a thermal average over PBEsol's bands (fitted to HSE06's) predicts that As2BaO6 (space group P-31m) has an electrons' conductivity mass on HSE06's bands of 0.477 mₑ.